Formula  Case  Theory  Remark  Result
vacuum-separated HfO2 (-101) slab containing 12 cation layers and constructed from the monoclinic structure (space group P21/c)  clean slab  r2SCAN+rVV10  not checked against measurements  mean cation–anion bond length in cation layer 1 (numbered from the surface, average of the two faces) 2.064 Å; mean cation–anion bond length in cation layer 2 (numbered from the surface, average of the two faces) 2.122 Å; mean cation–anion bond length in cation layer 3 (numbered from the surface, average of the two faces) 2.130 Å; mean cation–anion bond length in cation layer 4 (numbered from the surface, average of the two faces) 2.126 Å; mean cation–anion bond length in cation layer 5 (numbered from the surface, average of the two faces) 2.126 Å; mean cation–anion bond length in cation layer 6 (numbered from the surface, average of the two faces) 2.126 Å
free-standing Hf0.5Zr0.5O2 slab (parent phase: polar orthorhombic Pca21, orientation: (010), cation layers: 2)  polar axis c, Hf and Zr in alternate planes, in-plane lattice relaxed, with areas as cut, bare  r2SCAN+rVV10  not checked against measurements; the film left that phase as it relaxed, and what it became depends on the search  mean cation–anion bond length in cation layer 1 (numbered from the surface, average of the two faces) 2.070 Å
a free-standing (111) film of 5 cation layers cut from polar orthorhombic (Pca21) ZrO2  polar axis c, with 6 H2O taken up on each face per 46 Å² cell  r2SCAN+rVV10  not checked against measurements  mean cation–anion bond length in cation layer 1 (numbered from the positively polarized face) 2.135 Å; mean cation–anion bond length in cation layer 2 (numbered from the positively polarized face) 2.138 Å; mean cation–anion bond length in cation layer 3 (numbered from the positively polarized face) 2.138 Å; mean cation–anion bond length in cation layer 4 (numbered from the positively polarized face) 2.137 Å; mean cation–anion bond length in cation layer 5 (numbered from the positively polarized face) 2.143 Å